{"compound": "Ba2AuSn2", "space_group": "C2/m", "method": "r²SCAN", "reflectance (450 nm) [%]": 41, "reflectance (550 nm) [%]": 46, "reflectance (633 nm) [%]": 44, "reflectance (650 nm) [%]": 44}
{"compound": "π-phase Al9FeMg3Si5", "method": "r²SCAN", "reflectance (450 nm) [%]": 64, "reflectance (550 nm) [%]": 60, "reflectance (633 nm) [%]": 54, "reflectance (650 nm) [%]": 54}
{"compound": "In2ZrHf", "space_group": "P4/mmm, No. 123", "method": "r²SCAN", "reflectance (450 nm) [%]": 45, "reflectance (550 nm) [%]": 47, "reflectance (633 nm) [%]": 48, "reflectance (650 nm) [%]": 49}
{"compound": "GaZn2Ni5B2", "space_group": "P4/mbm, No. 127", "method": "r²SCAN", "reflectance (450 nm) [%]": 43, "reflectance (550 nm) [%]": 55, "reflectance (633 nm) [%]": 57, "reflectance (650 nm) [%]": 57}